Computed values

Compound  Space group  Method  Result
RbBa2Cr2F11  #139  r2SCAN+U  avg. Bader vol. (Rb) 28.4 Å³; avg. Bader vol. (Ba) 22.5 Å³; avg. Bader vol. (Cr) 7.4 Å³; avg. Bader vol. (F) 14.9 Å³
Cs2Ag2HfTe4  C222  HSE06 hybrid DFT  calculated E_g 2.10 eV
V6AuSn  #38  r2SCAN meta-GGA  largest spin magnetic moment in an atom-centered sphere 1.51 μ_B
Ag3F4  #176  r2SCAN meta-GGA  mean Bader charge on silver atoms 0.94 e; mean Bader charge on fluorine atoms -0.70 e
hexagonal GdSi2  -  r2SCAN meta-GGA  d ln M/d ln V 0.03; B 88.8 GPa
NaVO(AsO4)  #14  r2SCAN+U  11 component of the elastic stiffness tensor in Voigt notation 132 GPa; 12 component of the elastic stiffness tensor in Voigt notation 54.9 GPa; 13 component of the elastic stiffness tensor in Voigt notation 50.5 GPa; 22 component of the elastic stiffness tensor in Voigt notation 214 GPa; 23 component of the elastic stiffness tensor in Voigt notation 59.0 GPa; 33 component of the elastic stiffness tensor in Voigt notation 156 GPa
Ti4RhPd3  #123  r2SCAN meta-GGA  N_3d(E_F) of Ti in states/(eV·Ti atom) 1.20; N_4d(E_F) of Rh in states/(eV·Rh atom) 0.30; N_4d(E_F) of Pd in states/(eV·Pd atom) 0.26
Ca6PN2I3  #12  r2SCAN+rVV10  E above hull 23 meV atom⁻¹; crystal binding energy relative to isolated atoms 4.04 eV/atom; calculated density 3.83 g/cm³; spin-orbit-corrected formation energy per atom -1.469 eV/atom
Y2CuSi3  #44  r2SCAN meta-GGA  ε_2 at 3 eV excluding the intraband (Drude) term 14; ε_2 at 5 eV excluding the intraband (Drude) term 11
Hf3Cu8  #62  r2SCAN meta-GGA  bandwidth of hyperbolic dispersion 0.00 eV; average imaginary part of the interband relative permittivity (800–2500 nm) 56
Rb2Y2NpS6  #12  HSE06 hybrid DFT  calculated E_g 3.04 eV
FeRh4Zn2Si  P4/mmm  r2SCAN meta-GGA  d ln M/d ln V 0.29; B 221 GPa